{"formula": "non-crystalline InGaZnO4 formed by cooling at 3 kelvin per picosecond", "case": "O atom (bonded to 2 In and 2 Ga; to 1 In, 2 Ga and 1 Zn without the defect; 3.91 Å from the defect) at interstitial H (charge +1; as a hydroxyl; nearest metals In at 2.3 Å, Zn at 2.4 Å, Zn at 2.4 Å, Ga at 2.7 Å and In at 2.8 Å)", "xc": "LAK on r²SCAN geometries", "remark": "such values missed their lab check; a learned potential made the glass; includes a lasting rearrangement of the glass", "C_Q (e²qQ/h) of ¹⁷O [MHz]": -4.46}